Calculated properties

1. free-standing ($\bar{1}$01) slab of monoclinic (P21/c) ZrO$_2$ with 8 cation layers, H$_2$O coverage of 1 per 35 Å² on each side: r²SCAN+rVV10 (remark: not checked against measurements) out-of-plane distance between metal-ion layers 1 and 2, numbered from each free surface and averaged over the two 1.869 angstrom, out-of-plane distance between metal-ion layers 2 and 3, numbered from each free surface and averaged over the two 2.058 angstrom, out-of-plane distance between metal-ion layers 3 and 4, numbered from each free surface and averaged over the two 1.994 angstrom, out-of-plane distance between metal-ion layers 4 and 5, numbered from each free surface and averaged over the two 1.985 angstrom
2. free-standing (100) slab of monoclinic (P21/c) HfO$_2$ with 6 cation layers, substitutional NH on O sites, 1 per side per 27 Å² cell: r²SCAN+rVV10 (remark: not checked against measurements) out-of-plane distance between metal-ion layers 1 and 2, numbered from each free surface and averaged over the two 2.118 angstrom, out-of-plane distance between metal-ion layers 2 and 3, numbered from each free surface and averaged over the two 2.771 angstrom, out-of-plane distance between metal-ion layers 3 and 4, numbered from each free surface and averaged over the two 2.234 angstrom